DFT results

Task: estimate the DFT-PBEsol result for CoFe₂ in P3̄m1, trigonal.
Answer: orbital moment of the most magnetic element 0.053 μB

Q: What does DFT-HSE06 give for As₂In₇PSb₄ in R3m, rhombohedral?
A: The calculated band gap is 0.00 eV.